V3 W5 (Im-3m)
functional: r2SCAN
lattice constant a: 6.191 Å

MgSc4C2S (P-6m2)
functional: r2SCAN
lattice constant a: 3.390 Å
lattice constant c: 14.13 Å
density: 3.071 g/cm³
mean distance to the nearest neighbour: 2.475 Å
shortest distance between two atoms: 2.280 Å

chalcopyrite AgInS2 (I-42d), Rh substituting for Ag, 1 in 8
functional: r2SCAN
lattice constant a: 5.884 Å
lattice constant c: 11.26 Å
mean distance from the doped site to its 4 nearest neighbours: 2.395 Å
change in volume per atom: -0.977 %

Fe1 Zn2 (Cmcm)
functional: PBEsol
lattice constant a: 2.588 Å
lattice constant b: 13.92 Å
lattice constant c: 4.197 Å
density: 8.194 g/cm³
mean distance to the nearest neighbour: 2.534 Å
shortest distance between two atoms: 2.506 Å

silver(I) sulfite (P2_1/c), gallium at the sulfur position, 1 out of 8
functional: r2SCAN
lattice constant a: 4.572 Å
lattice constant b: 7.884 Å
lattice constant c: 10.56 Å
mean distance from the doped site to its 3 nearest neighbours: 1.788 Å
change in volume per atom: 0.364 %

Ba1 In1 (Cmcm)
functional: r2SCAN
lattice constant a: 8.247 Å
lattice constant b: 12.69 Å
lattice constant c: 5.568 Å
density: 5.748 g/cm³
mean distance to the nearest neighbour: 3.401 Å
shortest distance between two atoms: 3.272 Å

Ca1 Pb2 Te3, (010) film, thickness: approx. 10 Å
functional: PBEsol
lattice constant a: 4.526 Å
lattice constant b: 13.62 Å
mean distance to the nearest neighbour: 3.113 Å
height between the outermost atoms: 6.460 Å

tetragonal SrCuO2, selenium at the copper position, 1 out of 8
functional: r2SCAN
lattice constant a: 3.931 Å
lattice constant c: 3.453 Å
mean distance from the doped site to its 4 nearest neighbours: 2.041 Å
change in volume per atom: 1.484 %

B1 Ga1 Ni3 (R-3m)
functional: r2SCAN
lattice constant a: 5.341 Å
lattice constant c: 6.557 Å
density: 7.892 g/cm³
mean distance to the nearest neighbour: 2.046 Å
mean distance from B to its 6 nearest neighbours: 1.890 Å

As2 Ba1 O8 Zr1 (C2/m)
functional: HSE06
lattice constant a: 8.758 Å
lattice constant b: 5.580 Å
lattice constant c: 8.007 Å

LaZn2In (Pmma)
functional: r2SCAN
lattice constant a: 5.382 Å
lattice constant b: 4.276 Å
lattice constant c: 7.751 Å

Y2CoNiB2N2 (P-4m2), Cd substituting for Co, 1 in 4
functional: r2SCAN
lattice constant a: 3.500 Å
lattice constant c: 7.589 Å
mean distance from the doped site to its 4 nearest neighbours: 2.341 Å
change in volume per atom: 3.361 %

Ca3 Ge2 In3 Rh1, (10-10) film, with a thickness of about 13 Å, orientation given in the ordered crystal's own axes
functional: PBEsol
lattice constant a: 4.321 Å
lattice constant b: 7.308 Å
mean distance to the nearest neighbour: 2.855 Å
height between the outermost atoms: 11.41 Å

copper monoxide (P4_2/mmc)
functional: r2SCAN
lattice constant a: 2.894 Å
lattice constant c: 5.125 Å
density: 6.155 g/cm³
mean distance to the nearest neighbour: 1.933 Å
mean distance from Cu to its 4 nearest neighbours: 1.933 Å
measured: CuO (C2/c): density = 6.49 g/cm³

In8As7Sb (R3), Se substituting for As (site 2 of 3), 1 in 14
functional: r2SCAN
lattice constant a: 10.70 Å
lattice constant c: 13.08 Å
mean distance from the doped site to its 4 nearest neighbours: 2.794 Å
change in volume per atom: 0.916 %

Au1 In2 Pd5 (I4/mmm)
functional: r2SCAN
lattice constant a: 5.800 Å
lattice constant c: 7.799 Å
density: 12.14 g/cm³
mean distance to the nearest neighbour: 2.830 Å
mean distance from In to its 12 nearest neighbours: 2.853 Å

Na4CdAs2 (R-3m), Sn substituting for As, 1 in 14
functional: r2SCAN
lattice constant a: 5.128 Å
lattice constant c: 26.49 Å
mean distance from the doped site to its nearest neighbour: 2.666 Å
change in volume per atom: 1.581 %

zinc molybdenum oxide (P2/c), mercury at the zinc position, 1 out of 4
functional: r2SCAN
lattice constant a: 4.768 Å
lattice constant b: 5.851 Å
lattice constant c: 4.926 Å
mean distance from the doped site to its 6 nearest neighbours: 2.288 Å
change in volume per atom: 5.076 %

Cu1 K2 Rb3 Sb2 (R-3m), calcium at the rubidium position (next to 3 Cu, 4 K, 4 Rb and 3 Sb), 1 out of 12
functional: r2SCAN
lattice constant a: 6.018 Å
lattice constant c: 28.75 Å
mean distance from the doped site to its 14 nearest neighbours: 3.778 Å
change in volume per atom: -0.471 %

Al3 Ge1 Pd3 Pt1 (R3)
functional: r2SCAN
lattice constant a: 6.934 Å
lattice constant c: 8.413 Å

C2 Mo3 N3 Ta2 (P3m1)
functional: r2SCAN
lattice constant a: 5.844 Å
lattice constant c: 14.21 Å

B1 Ir6 Zr2 (P4/mmm), tungsten at the zirconium position, 1 out of 8
functional: r2SCAN
lattice constant a: 4.072 Å
lattice constant c: 7.958 Å
mean distance from the doped site to its 12 nearest neighbours: 2.785 Å
change in volume per atom: -0.563 %

Al10 Nb1 W1 (P312)
functional: r2SCAN
lattice constant a: 4.906 Å
lattice constant c: 8.919 Å

scheelite-type BaWO4 (I41/a)
functional: r2SCAN
lattice constant a: 5.653 Å
lattice constant c: 12.66 Å
density: 6.323 g/cm³
mean distance to the nearest neighbour: 1.952 Å
mean distance from Ba to its 8 nearest neighbours: 2.765 Å
measured: a = 5.612, c = 12.706 Å (scheelite), density = 6.4 g/cm³ (tetragonal)